DFT results

At the LC-ωPBE-D3(BJ)/SMD//B3LYP-D4 level, the aqueous cleavage of the Ge-Se bond of GeH2(OH)-SeGeH3 (a cluster model of GeSe) by H3PO4 (3 further explicit waters, etchant at 1 mol/L, direct path with no adduct) (remark: this method missed its lab check) shows a Gibbs energy of the reactant complex relative to the separated reactants (25 °C) of 14.6 kJ/mol and a Gibbs energy of the product complex relative to the separated reactants (25 °C) of 37.9 kJ/mol.
At the PBE0-D3(BJ)/SMD//B3LYP-D4 level, the aqueous cleavage of the Si-H bond of SiH(GeH3)(OH)-H (a cluster model of SiGe) by OH⁻ (3 further explicit waters, etchant at 1 mol/L, associative path) (remark: this method missed its lab check) shows a Gibbs energy of the reactant complex relative to the separated reactants (25 °C) of -15.6 kJ/mol, a Gibbs energy of the first transition state relative to the separated reactants (Si-O forms, 25 °C) of 44.2 kJ/mol, a Gibbs energy of the first intermediate relative to the separated reactants (adduct, 25 °C) of 7.4 kJ/mol, a Gibbs energy of the second transition state relative to the separated reactants (Si-H breaks, 25 °C) of 38.1 kJ/mol, a Gibbs energy of the second intermediate relative to the separated reactants (with the bond broken and a new group on the center, 25 °C) of 10.7 kJ/mol and a Gibbs energy of the third transition state relative to the separated reactants (H transfer, 25 °C) of 14.8 kJ/mol.
According to ωB97M-V/SMD//B3LYP-D4, the aqueous ScF2(H2O)-OSc(OH)2(H2O) + H2O2 reaction (Sc–O cleaved, etchant O–O bond preserved, Sc2O3 cluster model) (3 additional explicit H₂O, etchant at 1 mol L⁻¹, path starting with binding of the new group at the metal center) (remark: this method missed its lab check; includes the metal's uptake of water; the metal may hold too few waters; forms with a further bridge, which can be much lower, were left out) has a Gibbs energy of the reactant complex relative to the separated reactants (25 °C) of -79.6 kJ/mol, a Gibbs energy of the first transition state relative to the separated reactants (Sc-O forms, 25 °C) of -60.5 kJ/mol, a Gibbs energy of the first intermediate relative to the separated reactants (with the bond whole and a new group other than water on the metal, 25 °C) of -89.1 kJ/mol, a Gibbs energy of the second intermediate relative to the separated reactants (with the bond whole and a new group other than water on the metal, 25 °C) of -97.6 kJ/mol, a Gibbs energy of the third intermediate relative to the separated reactants (with the bond whole and a new group other than water on the metal, 25 °C) of -93.2 kJ/mol and a Gibbs energy of the fourth transition state relative to the separated reactants (Sc-O breaks, 25 °C) of -48.0 kJ/mol.
According to r²SCAN-D4/SMD//B3LYP-D4, the aqueous cleavage of the Al-N bond of AlF2(H2O)-NHAl(OH)2(H2O) (a cluster model of AlN) by acid hydrolysis with H3O⁺ (3 further explicit waters, etchant at 1 mol/L, hydrolysis) (remark: this method missed its lab check; includes the metal's uptake of water; the metal may hold too few waters; forms with a further bridge, which can be much lower, were left out) has a Gibbs energy of the reactant complex relative to the separated reactants (25 °C) of -37.6 kJ/mol, a Gibbs energy of the transition state relative to the separated reactants (Al-N breaks, 25 °C) of 27.1 kJ/mol and a Gibbs energy of the product complex relative to the separated reactants (25 °C) of -96.9 kJ/mol.